When IrSc₃O (Cmcm, orthorhombic) is calculated with DFT (r2SCAN), the interband ε2 (3 eV) is 10 and the interband ε2 (5 eV) is 8.4.